Simulation summary

Calculations on the gas-phase dissociation SnMe3(CH2Ph) → SnMe3 + CH2Ph with r2SCAN-D4//ωB97X-D3(BJ) (remark: not checked against measurements) yield a bond strength (BDE, 0 K) of 2.22 eV.

With ωB97M-V//ωB97X-D3(BJ), we obtain for the gas-phase dissociation GaMe2Ph → GaMe2 + Ph (remark: not checked against measurements) a bond strength (BDE, 0 K) of 3.75 eV.

With CCSD(T)//ωB97X-D3(BJ), we obtain for the gas-phase dissociation HfH(vinyl)3 → HfH(vinyl)2 + C2H3 (remark: not checked against measurements) a bond strength (BDE, 0 K) of 3.79 eV.

Calculations on vapor-phase SiH(NSi2H6) splitting into neutral SiH and NSi2H6 fragments with PBE0-D3(BJ)//ωB97X-D3(BJ) (remark: not checked against measurements) yield a bond strength (BDE, 0 K) of 4.50 eV.

Calculations on AsS2 → AsS + S (gas phase) with B2GP-PLYP-D3(BJ)//ωB97X-D3(BJ) (remark: not checked against measurements) yield a bond strength (BDE, 0 K) of 2.59 eV.

With r2SCAN-D4//ωB97X-D3(BJ), we obtain for the gas-phase dissociation ScH(OMe)2 → ScH(OMe) + OCH3 (remark: not checked against measurements) a bond strength (BDE, 0 K) of 4.86 eV.

Calculations on the gas-phase dissociation InMeCl2 → InMeCl + Cl with r2SCAN-D4//ωB97X-D3(BJ) (remark: not checked against measurements) yield a bond strength (BDE, 0 K) of 3.88 eV.

With r2SCAN-D4//ωB97X-D3(BJ), we obtain for TaO(OH)3 → Ta(OH)3 + O (gas phase) (remark: not checked against measurements) a bond strength (BDE, 0 K) of 8.37 eV.

With CCSD(T)//ωB97X-D3(BJ), we obtain for the gas-phase dissociation InCl2(SMe) → InCl(SMe) + Cl (remark: not checked against measurements) a bond strength (BDE, 0 K) of 3.78 eV.

Calculations on the gas-phase dissociation PdS → Pd + S with B2GP-PLYP-D3(BJ)//ωB97X-D3(BJ) (remark: not checked against measurements) yield a bond strength (BDE, 0 K) of 2.72 eV.

Calculations on the gas-phase dissociation BCl2(NMe3) → BCl2 + NMe3 with CCSD(T)//ωB97X-D3(BJ) (remark: not checked against measurements) yield a bond strength (BDE, 0 K) of 1.52 eV.

Calculations on the gas-phase dissociation Si(OMe)2 → Si(OMe) + OCH3 with CCSD(T)//ωB97X-D3(BJ) (remark: not checked against measurements) yield a bond strength (BDE, 0 K) of 4.83 eV.

Calculations on the gas-phase dissociation ZnMe2(thf) → ZnMe2 + THF (thf: tetrahydrofuran) with ωB97M-V//ωB97X-D3(BJ) (remark: not checked against measurements) yield a bond strength (BDE, 0 K) of 0.28 eV.

Calculations on the gas-phase dissociation SnH3(SH) → SnH3 + SH with r2SCAN-D4//ωB97X-D3(BJ) (remark: not checked against measurements) yield a bond strength (BDE, 0 K) of 3.00 eV.

Calculations on vapor-phase W(PF3)3 splitting into neutral W(PF3)2 and PF3 fragments with B2GP-PLYP-D3(BJ)//ωB97X-D3(BJ) (remark: not checked against measurements) yield a bond strength (BDE, 0 K) of 3.19 eV.

Calculations on the gas-phase dissociation CH2=CF → CH2C + F (parent molecule: 1-fluorovinyl radical) with B2GP-PLYP-D3(BJ)//ωB97X-D3(BJ) (remark: not checked against measurements) yield a bond strength (BDE, 0 K) of 3.90 eV.

With PBE0-D3(BJ)//ωB97X-D3(BJ), we obtain for the gas-phase dissociation Rh(CO)(CNMe) → Rh(CNMe) + CO (CNMe: methyl isocyanide) (remark: not checked against measurements) a bond strength (BDE, 0 K) of 1.92 eV.

Calculations on the gas-phase dissociation NEtMe → C2H5 + NMe (parent molecule: ethylmethylaminyl radical) with PBE0-D3(BJ)//ωB97X-D3(BJ) (remark: not checked against measurements) yield a bond strength (BDE, 0 K) of 3.04 eV.

With CCSD(T)//ωB97X-D3(BJ), we obtain for the gas-phase dissociation B(vinyl)2 → B(vinyl) + C2H3 (remark: not checked against measurements) a bond strength (BDE, 0 K) of 3.83 eV.

With ωB97M-V//ωB97X-D3(BJ), we obtain for the gas-phase dissociation AlEt2 → AlEt + C2H5 (remark: not checked against measurements) a bond strength (BDE, 0 K) of 1.54 eV.

With r2SCAN-D4//ωB97X-D3(BJ), we obtain for AlCl(NH2)2 → Al(NH2)2 + Cl (gas phase) (remark: not checked against measurements) a bond strength (BDE, 0 K) of 5.16 eV.

Calculations on the gas-phase dissociation GeMe2(NMe2) → GeMe(NMe2) + CH3 with B2GP-PLYP-D3(BJ)//ωB97X-D3(BJ) (remark: not checked against measurements) yield a bond strength (BDE, 0 K) of 1.42 eV.

Calculations on the gas-phase dissociation CH2FBr → CHFBr + H with r2SCAN-D4//ωB97X-D3(BJ) (remark: not checked against measurements) yield a bond strength (BDE, 0 K) of 3.98 eV.

Calculations on the gas-phase dissociation Nb(vinyl)F4 → NbF4 + C2H3 with B2GP-PLYP-D3(BJ)//ωB97X-D3(BJ) (remark: not checked against measurements) yield a bond strength (BDE, 0 K) of 2.80 eV.

With B2GP-PLYP-D3(BJ)//ωB97X-D3(BJ), we obtain for WH2F2 → WH2F + F (gas phase) (remark: not checked against measurements; a ground state's spin is unsure) a bond strength (BDE, 0 K) of 5.83 eV.

Calculations on the gas-phase dissociation MoF4Cl2 → MoF3Cl2 + F with B2GP-PLYP-D3(BJ)//ωB97X-D3(BJ) (remark: not checked against measurements) yield a bond strength (BDE, 0 K) of 3.34 eV.

With PBE0-D3(BJ)//ωB97X-D3(BJ), we obtain for CFBr3 → CFBr2 + Br (gas phase) (remark: not checked against measurements) a bond strength (BDE, 0 K) of 2.43 eV.

Calculations on the gas-phase dissociation SiH2MeCl → SiH2Me + Cl with r2SCAN-D4//ωB97X-D3(BJ) (remark: not checked against measurements) yield a bond strength (BDE, 0 K) of 4.69 eV.

With PBE0-D3(BJ)//ωB97X-D3(BJ), we obtain for vapor-phase GeCl(NH2) splitting into neutral GeCl and NH2 fragments (remark: not checked against measurements) a bond strength (BDE, 0 K) of 3.68 eV.

With B2GP-PLYP-D3(BJ)//ωB97X-D3(BJ), we obtain for the gas-phase dissociation BCl3(OH2) → BCl3 + H2O (remark: not checked against measurements) a bond strength (BDE, 0 K) of 0.17 eV.

Calculations on IrO2I → IrO2 + I (gas phase) with r2SCAN-D4//ωB97X-D3(BJ) (remark: not checked against measurements) yield a bond strength (BDE, 0 K) of 2.86 eV.

With PBE0-D3(BJ)//ωB97X-D3(BJ), we obtain for OsO2Cl → OsO2 + Cl (gas phase) (remark: not checked against measurements) a bond strength (BDE, 0 K) of 4.13 eV.